According to HSE06, the (11-20) surface of C40 TaSi2 (P6422) (7.9 Å film) (remark: doubtful: it includes the strain energy of another functional's geometry) has an E_surf of 2.46 J m-2. At the HSE06 level, Mg3Y3LuCo2 (Pm) shows an average volume per atom of 23.6 Å3/atom. According to BEEF-vdW, Hf3Zr3CoIn2 (P-62m) has a formation energy from the elements of -0.18 eV atom⁻¹. According to HSE06, phosphorus replacing carbon (P_C) (next to 3 Ta and 3 Ti) in Ti2TaAlC2 (P-3m1) (1 in 16) has an electronic DOS in a window of about ±0.4 eV centered on the Fermi energy of 0.266 states/eV per atom. According to PBEsol, the (110) facet of TiNb2Mo (Fm-3m) (4.5 Å film) has an electronic DOS in a window of about ±0.2 eV centered on the Fermi energy of 1.409 states/eV per atom. At the HSE06 level, a neutral bromine vacancy defect (Vac_Br) (site 2 of 2) in ordered Cs0.5Na0.5PbBr3 (R3) (30-atom cell) shows a theoretical widest gap in the density of states around EF of 1.924 eV, a theoretical E_LUMO − E_HOMO of 1.144 eV, a total spin moment ms of the cell of 1 Bohr magnetons and a largest on-site spin moment of 0.291 Bohr magnetons. According to SCAN+rVV10, oxygen replacing nitrogen (O_N) in LaNiSiN (P4/nmm) (1 in 8) has an electronic DOS in a window of about ±0.4 eV centered on the Fermi energy of 0.436 states/eV per atom. According to HSE06, a neutral S interstitial in Ti3InS6 (P-3m1) (30-atom cell) (remark: doubtful: the cells may differ in a second way, such as a distortion that only some of them made, so their differences needn't come from the stated change) has an electronic DOS in a window of about ±0.4 eV centered on the Fermi energy of 0.257 states/eV per atom. At the HSE12s level, a (0001) film of MoRu2 (about 13 Å thick) shows a theoretical energy band gap of 0.00 eV. At the PBEsol level, a neutral zirconium vacancy defect (Vac_Zr) (3-fold site) in Zr3InN2 (P63/mmc) (36-atom cell) shows an electronic DOS in a window of about ±0.4 eV centered on the Fermi energy of 0.423 states/eV per atom. At the HSE06 level, a (010) film of CaAuZn2 (about 10 Å thick (on the ordered crystal's own axes), with Sr for the outermost Ca) shows a theoretical energy band gap of 0.00 eV. According to PBEsol, a neutral lanthanum vacancy defect (Vac_La) in LaAu2Zn2 (I4/mmm) (25-atom cell) has an electronic DOS in a window of about ±0.4 eV centered on the Fermi energy of 0.534 states/eV per atom.